junction between PbZrO3 and KNb0.25Ta0.75O3 on BiScO3(001) / a dielectric-dependent hybrid with spin–orbit coupling / valence-band offset (PbZrO3 minus KNb0.25Ta0.75O3) 0.847 eV / theoretical band gap of PbZrO3 3.343 eV / theoretical band gap of KNb0.25Ta0.75O3 3.378 eV
junction between Sn0.09375Ge0.90625 and Ga0.75Al0.25As on Ge(110) / HSE06 with spin–orbit coupling / valence-band offset (Sn0.09375Ge0.90625 minus Ga0.75Al0.25As) 0.946 eV / theoretical band gap of Sn0.09375Ge0.90625 0.364 eV / theoretical band gap of Ga0.75Al0.25As 1.625 eV
junction between Ge and Mg0.875Hg0.125S on Ge(110) / HSE06 with spin–orbit coupling / valence-band offset (Ge minus Mg0.875Hg0.125S) 2.640 eV / theoretical band gap of Ge 0.716 eV / theoretical band gap of Mg0.875Hg0.125S 3.422 eV
junction between β-Al1.25In0.25Ga0.5O3 and β-Ga1.75In0.25O3 on β-Ga2O3(010) / a dielectric-dependent hybrid with spin–orbit coupling (remark: this method failed a lab check: barrier for holes) / valence-band offset (β-Al1.25In0.25Ga0.5O3 minus β-Ga1.75In0.25O3) -0.101 eV